Calculated properties

When atomic S_ads on the (110) face of molybdenum (Mo) (space group Im-3m) (unreconstructed, with the step along [1-11], on the vicinal (5 4 -1) surface with terraces 11.5 Å wide, one S per 8.1 Å of step, with S at the step, bonded to 1 Mo of the terrace, 1 Mo of the step's edge and 2 Mo of the step's foot) is calculated with DFT (PBEsol) (remark: converged only to about 0.04 eV), the change in work function (Φ − Φ_clean) is 0.03 eV.

When the reaction CH3OH* → CH3* + OH* on Rh(211) precovered with 1.7 (EtCp) per nm² (1.78 nm² cell) is calculated with r2SCAN+rVV10//rev-vdW-DF2 (remark: the same calculation in rev-vdW-DF2 missed its lab check on clean surfaces' barriers; a lower path, on which other bonds change too, may exist; the slab's lower magnetic state isn't used), the barrier height from the adsorbed reactant to the transition state is 1.64 eV, the reverse activation energy relative to the separately adsorbed products is 2.73 eV and the saddle-point energy with respect to the gaseous reactant is 0.73 eV.

When an In atom (with a share of the trapped electrons; neighbours O at 2.16, 2.17, 2.24, 2.26 and 2.57 Å; nearest metal In at 2.80 Å; 1.91 Å from the defect) at an O vacancy with one H 2.3 Å away (charge -1; as H on metal; the missing O was bonded to 3 In and 1 Ga; the metals nearest to the vacant site are In at 1.9 Å, In at 1.9 Å, Ga at 2.1 Å, In at 2.6 Å and Ga at 3.6 Å) in InGaZnO4 with an amorphous structure is calculated with HSE06 ΔSCF on r2SCAN geometries (remark: not checked against measurements; a learned potential made the glass; it may ionize in a larger cell; metals trap two of the electrons, and in HSE06 such forms are almost never as stable as charge +1; without the cell's charged background, about 0.2 eV higher per unit of positive charge), the In 3d binding energy relative to the average for indium in the defect-free film is -0.60 eV.

When a Si atom (in ClSi; bonded to Cl, and to 4 Ta of the surface) of reacted SiCl4 (split into ClSi (on Ta) and 3 × Cl (on Ta)) on pristine Ta(110) (coverage 0.81 per nm²) is calculated with r2SCAN+rVV10 (remark: other products may be lower), the bond length d(Si-Cl) is 2.07 Å, the length of the shortest bond from silicon to surface tantalum is 2.47 Å, the length of the longest bond from silicon to surface tantalum is 2.86 Å and the height above the topmost non-hydrogen atom of the adsorbate-free surface is 1.8 Å.

When a bilayer of GaSe-type GaInS2 (S-Ga-In-S from the bottom) on SnS2 sliding from AbC AbbA to AbC BccB stacking (sites lettered from the bottom, anions in capitals, strained to a common lattice) is calculated with DFT-LDA (remark: not checked against measurements), the peak interlayer shear stress (out of AbC AbbA stacking) is 430 MPa.

We ran r2SCAN+rVV10 on the reaction O-Ta(NMe2)4* + N2H4 → O-Ta(NMe2)3(NHNH2)* + HNMe2 (co-reactant's ligand exchange; following O-H* + Ta(NMe2)5 → O-Ta(NMe2)4* + HNMe2; the grafted Ta is bonded to one O of the surface) on OH-terminated α-cristobalite SiO2(101) with 4.9 OH nm⁻² as single silanols (1.63 nm² cell) and found that its ZPE correction to E_ads (before reaction) is 0.06 eV and its change in zero-point energy from isolated reactants to isolated products is 0.05 eV.

When a C atom (bonded to 2 H, O and C; C-O 1.41 Å, C-C 1.52 Å; one of 3 alike) of intact adsorbed Ti(OEt)4 on hydroxylated α-Al2O3(0001) surface with 15.3 bridging OH groups per nm² (coverage 0.73 per nm²) is calculated with r2SCAN ΔSCF on r2SCAN+rVV10 geometries (remark: its lab check passed, but had no case like this), the binding energy Eb of the carbon 1s level with respect to the vacuum level of the surface without adsorbates (calibrated to one measured line) is 291.08 eV.

We ran r2SCAN+rVV10 on WF6 adsorbed on GaAs(100)-(2×2), ending in As-S pairs (coverage 0.78 per nm², intact) (remark: the gap nearly closes, so it's sensitive to the cell and method) and found that its distortion energy of the surface on adsorption is 0.00 eV, its adsorbate contribution to the deformation energy is 0.01 eV, its interaction energy of adsorbate and substrate frozen in their adsorbed geometries is -0.45 eV and its Ec^nl contribution to E_ads is -0.29 eV.

When the (N_i–N_i) defect complex in aluminium nitride (AlN) (charge -1, spin 1/2, about C1 symmetry, nucleus: Al with 5 N at 1.90 to 2.00 Å, 1.91 Å from the atom with the most spin) is calculated with PBEsol on HSE06 geometries (remark: the sign means little, as η is near 1), the quadrupole coupling constant CQ(²⁷Al) is -9.76 MHz.

When the Se_C defect in cubic diamond (carbon) (charge +1, 1 unpaired electron, no free-carrier scattering, 1e20 defects/cm³, 300 K, relaxation-time approximation) is calculated with PBEsol (partly with r2SCAN force constants) + T-matrix and Boltzmann transport (remark: the same calculation in r2SCAN missed its lab check on dopants that give free carriers; leaves out scattering by the defect's spin or reorientation; from a small supercell, whose images affect the defect strongly), the phonon frequency at 50% cumulative lattice thermal conductivity is 14 THz and the mean free path below which phonons carry 50% of the heat is 65 nm.

We ran HSE06 hybrid DFT on Au on Si's site next to interstitial Na in diamond cubic Si (space group Fd-3m) (charge -1, spin 1/2, about C1 symmetry, nucleus: Si with 4 Si at 2.35 to 2.36 Å, 3.83 Å from the atom with the most spin) (remark: the isotropic part lacks core polarization) and found that its ²⁹Si isotropic hyperfine coupling constant is -22.0 MHz and its axial component b of the ²⁹Si hyperfine tensor (A∥ = a + 2b) is -3.55 MHz.

We ran r2SCAN meta-GGA on near-interface O vacancy in HfO2/GaN(0001) (3.5 Å into the amorphous HfO2 from interface 2, the N face, (000-1), of GaN against HfO2, at a site bonded to 4 Hf, Fermi level at the VBM of GaN, against O2 molecules) (remark: one site in one model; not checked against measurements) and found that its ΔHf (q = +1) is 3.82 eV and its ΔHf (q = 0) is 6.52 eV.

We ran r2SCAN meta-GGA on Ti on Ga's site in zinc-blende GaP (space group F-43m) (net spin 0 μB at charge +1 and 1 μB at charge 0) (remark: such values missed their lab check) and found that its Franck–Condon shift dFC in charge state +1, from the geometry of charge state 0 is 0.12 eV, its Huang–Rhys factor in charge state +1, starting from the geometry of charge state 0 is 4.1, its ħω_eff, charge state q = +1, along the +1/0 configuration coordinate is 26 meV, its Franck–Condon shift dFC in charge state 0, from the geometry of charge state +1 is 0.12 eV, its Huang–Rhys factor in charge state 0, starting from the geometry of charge state +1 is 4.0 and its ħω_eff, charge state q = 0, along the +1/0 configuration coordinate is 26 meV.

When a surface Ir atom (bonded to 9 Ir, and to Si of the adsorbate; 1.2 Å below the adsorbate-free surface's top heavy atom) beside reacted SiH3(NEt2) (split into C4H11NSi (on Ir and O), OH (with O from the slab, with no bond to the surface) and H (on Ir)) on 0.25 ML O(fcc)/Ir(111)-(2×2) (coverage 0.98 per nm²) is calculated with r2SCAN on r2SCAN+rVV10 geometries (remark: other products may be lower), the Bader effective charge of iridium in the ground state is -0.61 e and the Bader charge on Ir in the core-hole state, including the charge of the hole is -0.72 e.

We ran B3LYP-D4/C-PCM on the second transition state in the aqueous cleavage of the Si-O bond of SiF3-OGa(OH)2(H2O) (a cluster model of a silicate of Ga) by water (helped by H3PO4) (3 further explicit waters, etchant at 1 mol/L, associative path; at this point: 2 H transfers) and found that its r(Si–O_leaving) is 1.671 Å and its modulus of the imaginary frequency ωi is 623 1/cm.

We ran r2SCAN+rVV10 on the reaction Ga* + 3 F* + Hacnac(g) → Ga vacancy + GaF2(acnac)(g) + HF(g) (acnac = 4-iminopent-2-en-2-olate) at a top Ga atom (originally bonded to 5 F) on GaF3(01-12) at its fivefold site (2.01 nm² cell) (remark: this method missed its lab check on which materials etch) and found that its overall reaction energy, normalized per atom removed is 3.60 eV.

We ran RPBE//rev-vdW-DF2 on the reaction Ni(CH2CHCH2)(Cp)* → Ni(Cp)* + CH2CHCH2* on Ni-terminated δ-Ni2Si(100) (axes b < a < c) precovered with 4.8 I per nm² (1.05 nm² cell) (remark: a lower path may have been missed; DFT didn't follow the whole path) and found that its saddle-point energy with respect to the gaseous reactant is 2.14 eV.

When the recoil ejection of TiCl from the surface of chlorinated rutile TiO2(110), with 2.6 terminal Cl and 2.6 bridging Cl per nm² (kick along the outward normal to the group TiCl as a whole, which has 5 Ti-O bonds to the surface and whose Ti lies 2.21 Å below the highest atom, 1.15 nm² cell at 0 K, one trajectory after a recoil of 23.34 eV) is calculated with r2SCAN molecular dynamics, the vertical displacement of TiCl at 71.56 fs is 3.54 Å, the vertical displacement of TiCl at 88.51 fs is 4.00 Å, the vertical displacement of TiCl at 110.74 fs is 4.54 Å, the vertical displacement of TiCl at 132.77 fs is 5.02 Å and the vertical displacement of TiCl at 159.53 fs is 5.55 Å.

We ran HSE06 on r2SCAN geometries on an In atom (bonded to 6 O; to 5 O without the defect; 3.31 Å from the defect) at an O vacancy with one H 3.4 Å away (charge -1; as H on metal; the missing O was bonded to 2 In, 1 Ga and 1 Zn; the metals nearest to the vacant site are In at 1.9 Å, In at 1.9 Å, In at 2.5 Å, Zn at 2.5 Å and Ga at 3.3 Å) in amorphous mixed oxide of indium, gallium and zinc in the atomic proportions 3:1:1 (remark: such values missed their lab check, which had only other elements; a learned potential made the glass; metals trap two of the electrons, and in HSE06 such forms are almost never as stable as charge +1) and found that its ¹¹⁵In quadrupolar coupling constant C_Q is -132 MHz.

We ran CCSD(T) with measured sublimation enthalpies on the reaction RuCl4(g) + 2 [Al(CH3)2Cl]2(g) → Ru(s) + 4 Al(CH3)Cl2(g) + 4 CH3(g) and found that its change in enthalpy on reaction, ΔH, at 298 K is 2.27 eV.

When the (Lu_Hf–S_O) defect complex in monoclinic hafnium dioxide (charge 0, spin 1/2, on the O site with 3 Hf at a mean 2.08 Å, about C1 symmetry, nucleus: S with 2 O at 2.35 to 2.57 Å, 3 Hf at 2.44 to 2.76 Å and 1 Lu at 2.89 Å, part of the defect and with the most spin) is calculated with HSE06 hybrid DFT (remark: this charge is never the stable one), the ³³S quadrupolar coupling constant CQ is -31.6 MHz, the nuclear quadrupole coupling asymmetry η is 0.14, the spin density integrated over the atom's Voronoi cell is 0.560 electrons, the spin-up minus spin-down s occupation in the atom's PAW sphere is 0.014 electrons, the p-orbital spin population in the atom's PAW sphere is 0.369 electrons and the atomic d spin population ρd (PAW sphere) is 0.004 electrons.

When (110) cleavage of lead(II) selenide (PbSe) (space group Fm-3m) (cut between atomic planes 2.18 Å apart, with Pb and Se outermost on both sides) is calculated with r2SCAN meta-GGA (remark: on a k-mesh that may miss the band edges), the computed bandgap at a rigid opening displacement of 1.05 Å is 0.63 eV, the computed bandgap at a rigid opening displacement of 1.4 Å is 0.64 eV, the computed bandgap at a rigid opening displacement of 1.9 Å is 0.68 eV, the computed bandgap at a rigid opening displacement of 2.6 Å is 0.73 eV and the computed bandgap at a rigid opening displacement of 3.6 Å is 0.78 eV.

When B4 AlN with 4.17% As occupancy of the anion site (stress-free, Al48N46As2 cell, uniform polarization reversal through the layered hexagonal structure) is calculated with r2SCAN meta-GGA (remark: the same calculation in r2SCAN+rVV10 missed its lab check; real films switch at far lower fields), the Ec,int from the path's maximum slope, forward direction is 45.9 MV/cm and the Ec,int from the path's maximum slope, backward direction is 45.9 MV/cm.

We ran LAK on r2SCAN geometries on the 3C polytype of SiC (F-43m) with manganese substituting for 3.12% of the carbon at a dopant density of 1.5×10²¹ cm⁻³ (periodic array of neutral dopants, at the undoped r2SCAN lattice, site symmetry m, no spin-orbit coupling) (remark: not checked against measurements; another form is close in energy, and other methods may prefer it; the valence band edge is ill-defined) and found that its computed mean energy of the 2nd-lowest spin-minority impurity band within the band gap above the VB edge is 1.21 eV, its computed lower edge of the second-lowest minority-spin impurity band in the band gap relative to the VBM is 1.07 eV, its computed upper band edge of the second-lowest minority-spin defect band in the gap, relative to the valence band top is 1.26 eV, its fractional occupancy of the second-lowest impurity band in the band gap, minority spin is 100 %, its percentage of the second-lowest minority-spin in-gap impurity band on Mn is 62 % and its 2nd-lowest minority-spin in-gap IB weight on Mn's neighbors is 13 %.

When C on O's site next to Si on Ga's site in beta-Ga2O3 (space group C2/m) (charge 0, spin 1/2, on the Ga site with 4 O at a mean 1.84 Å and the O site with 3 Ga at a mean 1.87 Å, about C1 symmetry, nucleus: Ga with 1 C at 1.94 Å and 5 O at 1.98 to 2.20 Å, 1.94 Å from the atom with the most spin) is calculated with DD-PBE0 on HSE06 geometries (remark: the isotropic part lacks core polarization), the gallium-69 contact hyperfine constant is -200 MHz and the b(⁶⁹Ga) (axial hf term, A∥ = a + 2b) is 4.86 MHz.

We ran DD-r2SCAN on the Tc_Ti defect in tetragonal strontium titanium oxide (net spin 3 μB at charge 0 and 2 μB at charge -1) (remark: depends on the cell's size; may include a distortion of the host itself; such values missed their lab check) and found that its Franck–Condon shift dFC in charge state 0, from the geometry of charge state -1 is 0.65 eV, its Huang–Rhys factor in charge state 0, starting from the geometry of charge state -1 is 16, its ħω_eff, charge state q = 0, along the 0/-1 configuration coordinate is 27 meV, its ħω_eff, charge state q = -1, along the 0/-1 configuration coordinate is 23 meV and its emission FWHM at 0 K for hole capture in charge state -1 is 0.46 eV.

When the (As_B–H_i) defect complex in cubic boron monoarsenide (charge +1, C3v symmetry, local vibrational mode: the highest of 2, mainly a stretch of As-H) is calculated with PBEsol at r2SCAN's lattice (remark: the cell may be too small), the vibrational wavenumber in the harmonic approximation using a cell with 64 sites and a single k point is 1909 1/cm.

When substitutional S replacing one N atom in the outermost plane of the N-terminated ε-TaN(10-11) surface is calculated with BEEF-vdW on rescaled rev-vdW-DF2 geometries (remark: the same calculation in rev-vdW-DF2 missed its lab check on pure metals), the substitution energy (S taken from gaseous H2S minus H2, N returned to gaseous NH3 minus 3/2 H2) is -1.01 eV and the segregation energy E_seg with respect to the same type of site at a depth of 4.8 Å (negative if this site is favoured) is -3.72 eV.

We ran RPBE on r2SCAN geometries on yttrium diffusion via vacancies in vanadium mononitride (VN) (space group P-6m2) (on V's site, paired with a vacancy of V) (remark: the same calculation in r2SCAN missed its lab check; a structure wasn't relaxed in its final electronic state) and found that its diffusion activation energy at constant vacancy concentration is 1.50 eV.

We ran ωB97M-V/C-PCM//B3LYP-D4 on Si–O scission by H2F3⁻(aq) in Si(OH)3-OPO(OH)2 (PSG cluster model) (3 further explicit waters, etchant at 1 mol/L, associative path) (remark: this method missed its lab check) and found that its ΔG(separated reactants → product complex) at 25 °C is -36.4 kJ/mol.

When interstitial C near the a-HfO2/a-InGaZn4O7 interface (4.5 Å into the amorphous InGaZn4O7 from interface 2, bonded to 3 O at charge +4, bonded to 1 Ga + 2 O at charge +2) is calculated with HSE06 hybrid DFT (remark: one site in one model), the net spin polarization N↑ − N↓ in charge state +2 is 0.00 μB, the shortest bond distance from the C atom, to a neighbouring O, charge state +2 is 1.266 Å and the IAO charge of the C atom, charge state +2 is 0.33 e.

We ran r2SCAN with HSE06 band edges on the Se_O defect in alpha-tellurium(IV) oxide (space group P41212) and found that its zero-phonon line for electron capture in charge state +2 is 2.33 eV, its relaxation energy E_rel (electron capture, initial charge +2) is 1.62 eV, its mean phonon energy Eph for capture of an electron by the +2 charge state is 33 meV and its classical barrier for nonradiative electron capture in the +2 charge state is 0.08 eV.